First-principles data

| crystal | case | method | remark | result |
|---|---|---|---|---|
| diamond cubic Si | F interstitial adjacent to substitutional Te, charge +1, atom: F with 1 Si at 1.71 Å, part of the defect | PBEsol ΔSCF on r²SCAN geometries | such values missed their lab check, which had only other elements; one k-point can split like atoms by about 0.3 eV | F 1s core-level binding energy shift relative to interstitial F in charge state +1 -2.57 eV |
| HfO2 (amorphous, 6.7 surface OH per nm²) | F atom (bonded to Mo, and to Hf of the surface) of intact adsorbed MoF6, adsorption density 0.84 nm⁻² | PBEsol ΔSCF on r²SCAN+rVV10 geometries | not checked against measurements; one small patch, and a learned potential made the glass; partly dissociated, with a bond stretched by over 18%; a bond of the surface opens | ΔBE(F 1s) vs. F bonded to Mo in MoF6(g) -4.05 eV |
| clean α-Al2O3(0001) | F atom (bonded to Al of the surface) of the adsorbed product of the step MoF6 → MoF5* + F*, adsorption density 0.73 nm⁻² | PBEsol ΔSCF on r²SCAN+rVV10 geometries | not checked against measurements; the product may have lower forms | ΔBE(F 1s) vs. F bonded to Mo in MoF6(g) -4.05 eV |
| amorphous Si3N4 surface with 4.3 NH2 and 4.3 NH groups per nm² | F atom (bonded to Si of the surface) of reacted MoF6 (split into F5Mo (on N) and F (on Si)), adsorption density 0.86 nm⁻² | HSE06 ΔSCF on r²SCAN+rVV10 geometries | not checked against measurements; one small patch, and a learned potential made the glass; the surface is metastable, as it has a lower form; other products may be lower | ΔBE(F 1s) vs. F bonded to Mo in MoF6(g) -3.02 eV |
| clean NiSi(010) slab (Miller indices referred to the Pnma cell with b shortest) | F atom (in F5Mo; bonded to Mo; one of 2 alike) of reacted MoF6 (split into F4Mo (on Ni and Si) and 2 × F (on Si)), adsorption density 0.89 nm⁻² | RPBE ΔSCF on r²SCAN+rVV10 geometries | not checked against measurements; the thin slab distorts; the surface is metastable, as it has a lower form; other products may be lower | ΔBE(F 1s) vs. F bonded to Mo in MoF6(g) (adsorbate-free surface work function Φ added) -4.75 eV |
| clean Mo(110) surface | F atom (bonded to C, and to Mo of the surface; F-C 1.54 Å, F-surface Mo 2.28 Å) of intact adsorbed hexafluorobutadiene, adsorption density 0.89 nm⁻² | RPBE ΔSCF on r²SCAN+rVV10 geometries | not checked against measurements; at best metastable, as a reacted form is lower | F 1s CLS w.r.t. C-bound F in C4F6(g) (heavy-neighbour distance 1.35 Å, adsorbate-free surface WF added) -4.32 eV |
| amorphous SiO2 with 4.1 OH per nm² | F atom (in BF2; bonded to B; one of 2 alike) of reacted BF3 (split into BF2 (on O) and F (on Si)), coverage 0.69 per nm² | PBEsol ΔSCF on r²SCAN+rVV10 geometries | not checked against measurements; one small patch, and a learned potential made the glass; the surface is metastable, as it has a lower form; other products may be lower | ΔBE(F 1s) vs. F bonded to B in BF3(g) -1.73 eV |
| clean RuAl(110) surface | F atom (bonded to Al of the surface; one of 2 alike) of reacted ClF3 (split into Cl (on Al and Ru), F (on Al and Ru) and 2 × F (on Al)), adsorption density 1.00 nm⁻² | r²SCAN ΔSCF on r²SCAN+rVV10 geometries | not checked against measurements; other products may be lower | F 1s CLS w.r.t. site-averaged Cl-bound F in ClF3(g) (adsorbate-free surface WF added) -4.29 eV; initial-state part of the F 1s shift (relative to F bonded to Cl in gaseous ClF3, the mean over its unlike such atoms, after adding the adsorbate-free surface's work function) -1.53 eV; final-state (screening) part of the F 1s shift (relative to F bonded to Cl in gaseous ClF3, the mean over its unlike such atoms, after adding the adsorbate-free surface's work function) -2.76 eV |
| clean Ru(0001) surface | F atom (bonded to 3 Ru of the surface) of adsorbed atomic F, adsorption density 0.99 nm⁻² | r²SCAN ΔSCF on r²SCAN+rVV10 geometries | not checked against measurements | ΔBE(F 1s) vs. F bonded to H in HF(g) (adsorbate-free surface work function Φ added) -6.11 eV; initial-state component of the F 1s binding energy shift with respect to F bound to H in gaseous HF, vacuum-referenced by adding the adsorbate-free surface's work function -0.06 eV; F 1s BE shift due to final-state effects, referenced to F bound to H in HF vapor (WF of the adsorbate-free surface added to the BE) -6.05 eV |
| InGaZnO4 (amorphous, 6.9 surface OH per nm²) | F atom (bonded to W; accepting an H bond from O; one of 4 alike) of intact adsorbed WF6, adsorption density 0.86 nm⁻² | r²SCAN ΔSCF on r²SCAN+rVV10 geometries | not checked against measurements; one small patch, and a learned potential made the glass; the surface is metastable, as it has a lower form; a bond of the surface opens | ΔBE(F 1s) vs. F bonded to W in WF6(g) -3.54 eV; F 1s initial-state shift vs. W-bound F in WF6(g) -2.41 eV; F 1s final-state shift (screening part only) vs. W-bonded F in WF6(g) -1.13 eV |
| bare m-ZrO2(-111) surface | F atom (in F3Si; bonded to Si; one of 2 alike) of reacted SiF4 (split into F3Si (on O and Zr) and F (on Zr)), adsorption density 0.75 nm⁻² | HSE06 ΔSCF on r²SCAN+rVV10 geometries | not checked against measurements; other products may be lower | ΔBE(F 1s) vs. F bonded to Si in SiF4(g) -2.00 eV |
| clean (001) face of TiSi2 in the C54 structure | F atom (bonded to W, and to Ti of the surface; F-W 2.15 Å, F-surface Ti 1.94 Å) of intact adsorbed WF6, adsorption density 0.64 nm⁻² | r²SCAN ΔSCF on r²SCAN+rVV10 geometries | not checked against measurements; the thin slab distorts; the surface is metastable, as it has a lower form; at best metastable, as a reacted form is lower | ΔBE(F 1s) vs. F bonded to W in WF6(g) (adsorbate-free surface work function Φ added) -5.07 eV; initial-state component of the F 1s binding energy shift with respect to F bound to W in gaseous WF6, vacuum-referenced by adding the adsorbate-free surface's work function -2.39 eV; F 1s BE shift due to final-state effects, referenced to F bound to W in WF6 vapor (WF of the adsorbate-free surface added to the BE) -2.68 eV |